With PET-OMAD-S (machine-learned potential), we obtain for Nb2W3 [R-3m] an enthalpy of formation of -0.04 eV/atom.
With optPBE-vdW, we obtain for BAl4AsSb4 [Imm2] (remark: doubtful: it includes the strain energy of another functional's geometry) an enthalpy of formation of -0.03 eV/atom.
With r2SCAN+rVV10, we obtain for hexagonal Cr2ScB6 [P6/mmm] an enthalpy of formation of -0.55 eV/atom.
With LAK, we obtain for MgGeS3 [Pnma] (remark: doubtful: it includes the strain energy of another functional's geometry) an enthalpy of formation of -0.60 eV/atom.